When the SnPb3Se4(100) surface (space group I4/mmm, #139) (slab thickness = 12.1 Å) is calculated with BEEF-vdW (remark: doubtful: it includes the strain energy of another functional's geometry), the surface energy is 0.19 J m-2.

We ran PBEsol on the Ti2N2S(010) surface (space group Cmc21, #36) (slab thickness = 5.9 Å) and found that its surface energy is 1.25 J m-2.

When the AlCo2Zr(110) surface (space group Fm-3m, #225) (slab thickness = 10.6 Å) is calculated with EAM (force field), the surface energy is 1.70 J m-2.

We ran CHGNet 0.3.0+D3(BJ) (machine-learned potential) on the beta-CdUO4(010) surface (slab thickness = 10.6 Å) and found that its surface energy is 0.43 J m-2.

We ran PBEsol on the Al4AgCo2Ir(11-20) surface (space group R-3m, #166) (slab thickness = 6.3 Å) and found that its surface energy is 1.69 J m-2.

We ran HSE06 on the Ir5Sc6Mg(001) surface (space group Immm, #71) (slab thickness = 20.6 Å) (remark: doubtful: it includes the strain energy of another functional's geometry) and found that its surface energy is 1.96 J m-2.

We ran HISS+SOC on the (010) surface of CaLa2HfO6 (space group P21/c) (9.0 Å film) (remark: doubtful: it includes the strain energy of another functional's geometry) and found that its surface energy is 1.15 J m-2.

We ran r2SCAN on a (001)-oriented surface of sodium chloride (NaCl) (slab thickness = 8.4 Å) and found that its surface energy is 0.20 J m-2. Experimentally, it has a surface energy of 0.3 J/m² ((001) face, extrapolated to 0 K, cleavage or contact angle).

We ran MACE-MPA-0 (machine-learned potential) on the Pt2Ta(110) surface (space group I4/mmm, #139) (slab thickness = 4.8 Å) and found that its surface energy is 1.59 J m-2.

When a (11-20)-oriented surface of dicobalt nitride (Co2N) (space group P-31m, #162) (slab thickness = 4.6 Å) is calculated with PBEsol, the surface energy is 2.15 J m-2.

When the AlZn2BaGe(100) surface (space group I4mm, #107) (slab thickness = 13.3 Å) is calculated with BLYP (remark: doubtful: it includes the strain energy of another functional's geometry), the surface energy is 0.42 J m-2.

When the Al2CuRu3(11-20) surface (space group P-3m1, #164) (slab thickness = 6.3 Å) is calculated with SevenNet-0 (machine-learned potential), the surface energy is 2.07 J m-2.

When the AlGa2Ni2(11-20) surface (space group P-3m1, #164) (slab thickness = 4.0 Å) is calculated with r2SCAN, the surface energy is 1.60 J m-2.

We ran PET-OMat-S (machine-learned potential) on the Al4CuPt(100) surface (space group C2/m, #12) (slab thickness = 6.7 Å) and found that its surface energy is 1.15 J m-2.

We ran WC on the Sn2RhZnSr(100) surface (space group P4/nmm, #129) (slab thickness = 6.9 Å) (remark: doubtful: it includes the strain energy of another functional's geometry) and found that its surface energy is 0.99 J m-2.

When the ZnPtSr(11-20) surface (space group P-6m2, #187) (slab thickness = 4.3 Å) is calculated with HSE06 (remark: doubtful: it includes the strain energy of another functional's geometry), the surface energy is 0.74 J m-2.

When the Zn2CdSTe2(11-20) surface (space group P3m1, #156) (slab thickness = 8.5 Å) is calculated with LDA (remark: doubtful: it includes the strain energy of another functional's geometry), the surface energy is 0.42 J m-2.

When the GaInTe3(010) surface (space group P21/c, #14) (slab thickness = 8.1 Å) is calculated with PBEsol, the surface energy is 0.17 J m-2.

We ran LDA (VWN) on the (110) surface of VPt (space group P4/mmm) (13.2 Å film) (remark: doubtful: it includes the strain energy of another functional's geometry) and found that its surface energy is 3.16 J m-2.

When the PdGdSb(10-10) surface (space group P63mc, #186) (slab thickness = 15.8 Å) is calculated with r2SCAN, the surface energy is 1.24 J m-2.

We ran HISS+SOC on the CoGeTe(001) surface (space group Pbca, #61) (slab thickness = 5.5 Å) (remark: doubtful: it includes the strain energy of another functional's geometry) and found that its surface energy is 0.84 J m-2.

We ran r²SCAN+D3(BJ) on the double perovskite NbAlCa2O6(010) surface (slab thickness = 5.4 Å) and found that its surface energy is 1.53 J m-2.

We ran PET-MAD-S 1.6 (machine-learned potential) on the (110) surface of Ta2VMo3 (space group P4/mmm) (8.9 Å film) and found that its surface energy is 2.83 J m-2.

We ran HSE06 on the AuHfN(10-11) surface (space group R-3m, #166) (slab thickness = 12.1 Å) (remark: doubtful: it includes the strain energy of another functional's geometry) and found that its surface energy is 1.22 J m-2.